DFT results

DFT-r2SCAN gives ZnAs2 (P21/c) (carriers: electrons, level: amset, length: 16, thickness: 5, oxide: 1, gates: 2, supply: 0.7, off: -8) (remark: with a gap too narrow to bar tunnelling) an inverse subthreshold slope of the n-channel FET of 69 mV per decade and a DIBL of the nFET of 56 mV/V.